compound, space group, system, theory, result
MoWS2Te2, P-6m2, "neutral W vacancy, 24-atom cell", rev-vdW-DF2, mean outward shift of the defect site's first shell of neighbours 0.069 Å; largest shift of a host atom 0.108 Å
Mo3Ti5, No. 123, -, PET-OMAD-S (machine-learned potential), elastic constant C44 1.80 GPa; Poisson's ratio (Hill average) 0.460
W2S2SeTe, Cm, "sheet, 1 layer", HSE06+D3, computed band gap 2.03 eV
Zn3Ni2PtZr3(10-10) slab, No. 189, film thickness 18.0 Å, DFT-PBEsol, density of states within about 0.2 eV of the Fermi level 0.770 states/eV per atom
Al5W, No. 182, -, WC, density of states within about 0.4 eV of the Fermi level 0.178 states/eV per atom
MnScGe, No. 139, -, DFT (LDA), net magnetic moment 0.47 μB/atom
NiPt3Zr2Si4, No. 115, -, DFT-HSE06, density of states within about 0.4 eV of the Fermi level 0.240 states/eV per atom
Ta3Au2, I4/mmm, -, r2SCAN+SOC, formation energy -0.19 eV/atom